Compound & Space group & System & Method & Result \\
\hline
CaZrTa$_2$O$_8$ & C2, #5 & -1.5% biaxial strain in the (100) plane & MACE-MPA-0 (machine-learned potential) & volume 11.9 Å3/atom \\
HfTiGe2 & Pmma & +1% biaxial strain in the (001) plane & DFT-PBE & DOS within ~0.2 eV of E$_F$ 0.496 states/eV per atom \\
ZrPtS4 & P2/m & +6.75% shear strain between [010] and [001] & vdW-DF-cx & strain energy per atom 10.80 meV/atom; shear stress σ$_s$ 2.612 GPa \\
cubic Na$_3$SbS$_4$ & - & at 2 GPa & DFT-PBE & electron band mass 0.80 m₀ \\